DFT results

The (11-20) surface of CaTlSbCl6 (P312) (10.5 Å film) was studied in HSEsol, where its E_vac − E_VBM equals 7.28 eV.
Within rVV10, a sheet of YGaI4 (C2/m) (3L) is found to have an E_vac − E_VBM of 5.43 eV.
Within DFT (PBEsol), a neutral Mn-on-Ge antisite in a sheet of Mn2GeI6 (36-atom cell) (remark: not the ground state) is found to have an E_vac − E_VBM of 5.43 eV.
InSb2Se(010) (P-1) (13.9-Å-thick slab) was studied in DFT-LDA, where its E_vac − E_VBM equals 4.94 eV.
Cs3K2AgSb2(11-20) (R-3m) (9.3-Å-thick slab) was studied in hybrid DFT (HSE06), where its E_vac − E_VBM equals 2.68 eV.
Within DFT (PBEsol), the (10-10) surface of NiAs-type BaO (P63/mmc) (13.0 Å film) is found to have an E_vac − E_VBM of 1.89 eV. Measurements on BaO (Fm-3m) find an ionisation energy of 5 eV (photoemission threshold).
A sheet of SiAsS (P-1) (2 layers) was studied in HSE06+D3, where its E_vac − E_VBM equals 5.86 eV.
Within rVV10, a sheet of InSbSe3 (Cmc2_1) (thickness 1 layer) is found to have an E_vac − E_VBM of 5.51 eV.
The (010) surface of Ba2TiS3Se (Immm) (12.2 Å film) was studied in SG4, where its E_vac − E_VBM equals 4.28 eV.
LiMnIrO6(11-20) (P312) (10.0-Å-thick slab) was studied in r²SCAN+rVV10, where its E_vac − E_VBM equals 6.85 eV.
Within DFT (r2SCAN), LiC2HO2(010) (P-1) (4.7-Å-thick slab) is found to have an E_vac − E_VBM of 6.46 eV.
Within DFT (PBEsol), Cs2PdHgCl6(100) (I4/mmm) (7.4-Å-thick slab) is found to have an E_vac − E_VBM of 6.05 eV.
Within DFT (r2SCAN), the (110) surface of RbK2P (Fm-3m) (16.8 Å film) is found to have an E_vac − E_VBM of 2.45 eV.
Within DFT (PBEsol), KNOF2(100) (Pnma) (13.8-Å-thick slab) is found to have an E_vac − E_VBM of 6.76 eV.
A sheet of Hf2TiS2Se4 was studied in r²SCAN+rVV10+SOC, where its E_vac − E_VBM equals 5.80 eV.
ordered Mg0.5Zn0.5S(11-20) (P3m1) (7.8-Å-thick slab) was studied in HSE12, where its E_vac − E_VBM equals 7.24 eV.